DFT results

compound, symmetry, case, theory, theoretical gap between filled and empty levels [eV]
YInO₃, P6₃cm, "Cu(In), 1 out of 6", r2SCAN+rVV10, 0.965
SnGe₈Si₃, Pm, "neutral Si(Ge) (site 8 of 8), supercell size: 24 atoms", GFN1-xTB (tight binding), 0.091
In2GaAs2Sb, Pmm2, "Sn substituting for As (site 3 of 4), 1 in 8", HSE, 0.000
Ga₄PAs₂Sb, Pm, "Ge(As) (site 1 of 2), 1 out of 8", GGA-PBEsol, 0.000
Cd₃Zn₂Se₄Te, R3m, "neutral V(Zn) (next to 3 Se and 1 Te), supercell size: 40 atoms", HSE, 0.000
rhombohedral LaAlO3, R-3c, "Sn substituting for Al, 1 in 8", HSE, 0.000
InGa₅Al₂Sb₈, P1, "neutral V(Sb) (site 1 of 8), supercell size: 32 atoms", HSE, 0.000
Pb₃SnS₄, Pm, "neutral V(S) (site 3 of 4), supercell size: 32 atoms", DFT-LDA, 0.000